First-principles data

Zr4Nb2CN5 (Pm), +2% biaxial strain in the (100) plane
functional: PBEsol
unit cell dimension a: 5.451 angstrom
unit cell dimension b: 3.254 angstrom
cell length c: 7.946 angstrom
crystal density: 7.456 g/cm3
mean nearest-neighbour distance: 2.242 angstrom
shortest center-to-vertex distance in the Nb coordination polyhedron: 2.211 angstrom

orthorhombic BiCdO2Cl (Cmcm)
functional: r2SCAN
calculated E_gap: 2.0 eV

rhombohedral MgPtAs2 (magnesium platinum arsenide) (R3m)
functional: LDA
cell volume per atom: 23 Å^3/atom

orthorhombic Ti-Ta-Co-Al compound TiTaCo3Al3 (Pmm2), 6 GPa
functional: MACE-MPA-0 (machine-learned potential)
remark: doubtful: it relaxed to a cell whose proportions differ from the given one's by over 8%
cell volume per atom: 13 Å^3/atom

rhombohedral ZnWO3 (zinc tungsten oxide) (R-3c), uniaxially strained by +1% along [11-20]
functional: PBEsol
average transverse strain: -0.442 %

rhombohedral CsBiF4 (cesium bismuth fluoride) (R-3m), 6 GPa
functional: mBJ
directionally averaged hole effective mass (harmonic mean): 1.984 m_e

monoclinic Ag3In4Sb (silver indium antimonide) (Pm)
functional: PBE+D3(BJ)
calculated E_gap: 0.0 eV

312 MAX phase Ti3C2Sn
functional: PBE
cell volume per atom: 13 Å^3/atom

tetragonal ordered AlAs0.5Sb0.5 (P-4m2)
functional: MACE-MPA-0 (machine-learned potential)
cell volume per atom: 26 Å^3/atom

monoclinic Sc4Y3N7 (scandium yttrium nitride) (C2/m)
functional: r2SCAN+D3(BJ)
directionally averaged hole effective mass (harmonic mean): 0.369 m_e

Hf2N2FBr, sheet
functional: r2SCAN+rVV10
remark: doubtful
E_vac − E_VBM: 6.8 eV

cubic KLaSn2O6 (potassium lanthanum tin oxide) (Fm-3m)
functional: r2SCAN
energy relative to the P4/mmm phase: 85.94 meV per atom